Crystal, Symmetry, System, Functional, Remark, Work function φ [eV], experiment
(100) TaCo₅ surface, Cmmm, 7.1 Å slab, r2SCAN+rVV10, -, 4.54, -
(311) L12 Pt₃In surface, -, 3.6 Å slab, r²SCAN, -, 4.81, -
(001) Pt₂Ni₅ surface, C2/m, 17.0 Å slab, GGA-PBEsol, -, 4.56, -
SnB₂O₃F₂, P31m, "nanosheet, 2 layers thick", mBEEF, doubtful, 11.07, -
(112̄0) CuTiGe surface, P6₃mc, 4.1 Å slab, r2SCAN+SOC, -, 4.36, -
(112̄0) LaRhGe surface, P6₃/mmc, 4.2 Å slab, optB88-vdW, -, 3.79, -
(112̄0) La₄Zn₃Ga surface, R3̄m, 13.1 Å slab, HSE06, doubtful: the cell's symmetry or starting geometry may have kept it from a lower structure, 3.08, -
(001) Mn₃Fe₄ surface, I4/mmm, 9.8 Å slab, r2SCAN+rVV10, -, 3.68, -
(112̄0) Ni₂AuInSb surface, P3m1, 6.3 Å slab, r²SCAN, -, 4.59, -
(101̄0) Au₅CuSn₆ surface, P3̄1m, 19.3 Å slab, r2SCAN+SOC, -, 4.55, -
(100) Hf₄Se surface, I4̄2d, 16.5 Å slab, optB88-vdW, -, 2.84, -
(100) Ta₃Ge₂ surface, P4/mbm, 3.4 Å slab, r²SCAN, -, 4.42, -
LuNi, Pnma, "(010) surface, 6.0 Å film", HSE06, -, 3.65, -
CaZnGe, P63/mmc, "(11-20) surface, 6.4 Å film", HSE12, -, 4.12, -
(112̄0) PtAu₃ surface, P6̄m2, 4.2 Å slab, LDA, -, 5.37, -
CaPd₄In₂, -, "thin (100)-oriented layer, roughly 8 angstroms thick, using the ordered phase's crystallographic axes, outermost indium atoms replaced by thallium", HSE06, -, 4.04, -
Zr4NbN4, I4/m, "(100) surface, 7.1 Å film", HSEsol, -, 2.39, -
MgPtPd4, Cmmm, "(100) surface, 5.9 Å film", r²SCAN, -, 4.79, -
(100) V₅Ru₂ surface, C2/m, 9.3 Å slab, BLYP, -, 3.09, -
NbS₂, R3m, "nanosheet, 2 layers thick", GGA-PBEsol, -, 5.39, -
(101̄0) Mg₃IrCu₂ surface, P3̄m1, 7.6 Å slab, HSE06, -, 3.34, -
(311) Pt surface, Fm3̄m, 9.5 Å slab, r2SCAN+SOC, -, 5.56, "Pt (fcc (A1), Fm-3m): work function 5.3 eV (thermionic)"
Mn₂Pt₅Zn, -, "thin (100)-oriented layer, approx. thickness: 8 Å, orientation: {110} (parent cubic basis), substitution: V for outermost Mn", r²SCAN, -, 4.53, -
HfCrS₂Te₂, P2/m, "nanosheet, 2 layers thick", rev-vdW-DF2, -, 5.44, -
(100) SrAuCuSi₂ surface, I4̄m2, 8.5 Å slab, LDA, -, 4.08, -
(101) PtAu surface, P4/nmm, 10.6 Å slab, WC, -, 5.32, -
(101̄0) La₆GaSn₂ surface, P6̄2m, 14.1 Å slab, HSE06, -, 2.53, -
(0001) Au₂Cu₃ surface, R3̄m, 3.6 Å slab, HSE06, "doubtful: the k-mesh, or the interpolation on it, may be too coarse", 5.07, -
(110) CrMn₂Ni surface, Fm3̄m, 8.0 Å slab, GGA-PBEsol, doubtful, 4.94, -
CoAu2CuSn4, P3m1, "(11-20) surface, 6.2 Å film", GGA-PBEsol, -, 4.43, -
(100) YIr₂GaSi surface, P4/nmm, 4.1 Å slab, r2SCAN+SOC, -, 4.21, -
(100) Sc₂Zn surface, I4/mmm, 9.8 Å slab, HSE06, -, 3.34, -